Compound & Symmetry & System & Functional & Result & measured \\
\hline
ordered Na$_{0.5}$Li$_{0.5}$AlO$_2$ & R$\bar{3}$m & 1 + 1 superlattice & DFT-PBEsol & effective mass of electrons 0.49 m_0 & - \\
Heusler MnCo$_2$Si & - & +1% biaxial strain in the (001) plane, other dimensions held & PBEsol+SOC & density of states within about 0.2 eV of the Fermi energy 0.304 states/eV per atom; maximum site-projected spin moment 2.967 μB; max. abs. orbital moment on a single atom 0.027 μB & unstrained MnCo2Si (Heusler, Fm-3m): ordered moment = 3.57 μB (for Mn) \\
Cs$_2$ScBiTe$_4$ & P2/m & - & PET-MAD-S 1.6 (machine-learned potential) & elastic Debye temperature θ$_D$ 170.9 K & - \\
HfTaNi4Si4 & Cmmm & at 5 GPa & DFT-r2SCAN & lowest optical phonon frequency at Γ (imaginary shown as negative) 102.1 cm⁻¹ & - \\